Computed values

r2SCAN+SOC predicts that a neutral Ta vacancy (site 3 of 3) in Ta7Nb9 (space group Pm-3m) (32-atom cell, Nb-rich) (remark: doubtful: it includes the strain energy of another functional's geometry) has a formation energy of 2.39 eV.
PET-OMAD-S (machine-learned potential) predicts that a neutral Sn vacancy (next to 1 Ge, 2 Si and 1 Sn) in Sn5Ge4Si7 (space group Pm) (32-atom cell, from the pure elements) has a formation energy of 0.72 eV.
r²SCAN predicts that the neutral In_i defect in InGaAl3P5 (space group #8) (30-atom cell, from the pure elements) has a formation energy of 4.85 eV.
vdW-DF-C09 gives the neutral P_i defect in ordered AlP0.75As0.25 (space group #38) (32-atom cell, from the pure elements) (remark: doubtful: it includes the strain energy of another functional's geometry) a formation energy of 3.42 eV.
r²SCAN gives a neutral O vacancy (site 1 of 3) in ZrTi2O6 (space group C2) (36-atom cell, from the pure elements) (remark: doubtful: it includes the strain energy of another functional's geometry) a formation energy of 6.34 eV.
optB86b-vdW predicts that the neutral Vac_N defect (5-fold site) in LaTaN2O (space group #26) (40-atom cell, from the pure elements) (remark: doubtful: it includes the strain energy of another functional's geometry) has a formation energy of 3.62 eV.
MACE-MPA-0 (machine-learned potential) predicts that a neutral Hf-on-Ti antisite in HfZr2TiN4 (space group I-4m2) (32-atom cell, from the pure elements) has a formation energy of -0.36 eV.
PBEsol gives the neutral Ca_Cr defect in CaCr2B6 (space group #71) (27-atom cell, from the pure elements) a formation energy of 5.36 eV.
r²SCAN gives the neutral S_Cu defect (3-fold site) in NaCu4S4 (space group #164) (36-atom cell, from the pure elements) a formation energy of 2.31 eV.
PBEsol gives the neutral Au_In defect (5-fold site) in BaAuIn3 (space group #107) (25-atom cell, from the pure elements) a formation energy of -0.11 eV.
r2SCAN+rVV10 predicts that the neutral Hf_Nb defect (site 2 of 3) in HfNb6AlC4 (space group #187) (48-atom cell, from the pure elements) has a formation energy of -0.45 eV.
PBEsol predicts that the neutral Vac_Ti defect (site 2 of 2) in Ti4InN2S (space group #187) (32-atom cell, from the pure elements) has a formation energy of 3.14 eV.